First-principles data

Task: estimate the r2SCAN+rVV10//rev-vdW-DF2 result for cyclo[C(C(CH)(CH3))CHCHC(CH2)CHCH]_ad + O_ad → cyclo[C(C(C)(CH3))CHCHC(CH2)CHCH]_ad + OH_ad on the (0001) surface of Ru (remark: the same calculation in rev-vdW-DF2 missed its lab check).
Answer: activation barrier from the separately adsorbed reactants 1.53 eV

Q: What does transition-state theory on rev-vdW-DF2//r2SCAN+rVV10 give for the reaction [C4H9O3P]H* + Ru(EtCp)2 → [C4H9O3P]Ru(EtCp)* + EtCpH (Ru(EtCp)2 = bis(ethylcyclopentadienyl)ruthenium) at a full inhibitor layer of butylphosphonic acid (bound by BuPO3H2 + OH* → PC4H10O3* + H2O; 5.4 per nm²) on a-Al2O3 with a surface OH coverage of 7.2 per nm² (in-plane cell area 1.11 nm², pressure of the gas 10 Pa) (remark: not checked against measurements; an unconfirmed saddle; one patch of a glass that a learned potential made; the reference layer relaxed to a lower form; the slab has a lower form; with estimated vibrations)?
A: The Arrhenius activation energy of the reaction from the adsorbed state (250 °C) is 3.49 eV, the log10 of the rate constant of the reaction from the adsorbed state in s⁻¹ (250 °C) is -21.7, the log10 of the reverse rate constant in s⁻¹ (250 °C) is 7.6 and the log10 of the reaction probability per collision (250 °C) is -34.6.

Q: What does transition-state theory on optB88-vdW//r2SCAN+rVV10 give for methoxo(methyl)bis(methylcyclopentadienyl)hafnium adsorbed on a full inhibitor layer of 3-hexyne (bound by hexyne → C6H9* + ½ H2; 2.7 per nm²) on bare (111) face of copper (slab cell with a surface area of 1.48 nm²) (remark: not checked against measurements; with estimated vibrations)?
A: The Arrhenius activation energy of molecular desorption (250 °C) is 0.80 eV, the log10 of the rate constant of molecular desorption in s⁻¹ (150 °C) is 9.3, the log10 of the rate constant of molecular desorption in s⁻¹ (250 °C) is 11.1 and the log10 of the rate constant of molecular desorption in s⁻¹ (350 °C) is 12.3.

Q: What does r2SCAN+rVV10 give for a Ga atom (in C2H6Ga; bonded to 2 C, and to O of the surface) of reacted GaMe3 (split into C2H6Ga (on O) and CH3 (on Si)) on dried a-SiO2 with strained, exposed Si atoms and 1.4 free OH groups per nm² (adsorbed at an areal density of 0.69/nm²) (remark: one small patch, and a learned potential made the glass; the surface is metastable, as it has a lower form; other products may be lower)?
A: The shortest bond length Ga-C is 1.93 Å, the longest bond length Ga-C is 1.94 Å, the bond length Ga-O (to the surface) is 1.81 Å and the height above the adsorbate-free surface's top heavy atom is 0.6 Å.

Task: estimate the transition-state theory on PBE0-D3(BJ) result for the gas-phase reaction P(NMe2)3 + H2O → P(NMe2)2(OH) + HNMe2 (remark: not checked against measurements; the barrier from the reactants' complex may be much higher).
Answer: log10 of the rate per molecule in s⁻¹ under 100 Pa of the co-reactant (200 °C) -11.8, log10 of the rate per molecule in s⁻¹ under 100 Pa of the co-reactant (300 °C) -9.4 and log10 of the rate per molecule in s⁻¹ under 100 Pa of the co-reactant (400 °C) -7.7

Q: What does ωB97M-V//r2SCAN+rVV10 give for the reaction N-H* + IMe → N* and (IMe·H)* (IMe = 1,3-dimethylimidazol-2-ylidene) on amorphous Si3N4 with 4.3×10¹⁴ cm⁻² NH2 and 4.3×10¹⁴ cm⁻² NH (slab cell with a surface area of 1.16 nm²) (remark: not checked against measurements; its edge-sharing tetrahedra may be unusually reactive; one patch of a glass that a learned potential made; the slab has a lower form)?
A: The reaction energy (from the separated reactants to the adsorbed products) is -0.56 eV.

Q: What does r2SCAN meta-GGA give for an O atom (neighbours Ga at 1.98 Å (which has 5 O), In at 2.18 Å (6 O), In at 2.24 Å (6 O), In at 2.45 Å (4 O); 3.63 Å from the defect) at an O vacancy holding one H (charge -1; as H on metal; the missing O was bonded to 3 In; nearest metals In at 1.7 Å, In at 1.9 Å, In at 2.4 Å, Ga at 3.4 Å and In at 3.4 Å) in amorphous oxide of In and Ga in the atomic ratio 1:1 (remark: not checked against measurements; a learned potential made the glass; metals trap two of the electrons, and in HSE06 such forms are almost never as stable as charge +1; without the cell's charged background, about 0.2 eV higher per unit of positive charge; with the core hole its sign may differ)?
A: The initial-state O 1s binding-energy shift (relative to its element's mean in the defect-free film) is -0.12 eV and the initial-state O 1s binding-energy shift (relative to the same atom without the defect) is -0.23 eV.

Q: What does r2SCAN+rVV10 give for the reaction Mo(C6H6)2 → C12H11Mo* + H* (by C-H scission, on the surface's metal atoms) on TiN(100) (clean surface) (slab cell with a surface area of 1.16 nm²) (remark: this method missed its lab check on barriers)?
A: The activation barrier (from the adsorbed state) is 1.23 eV.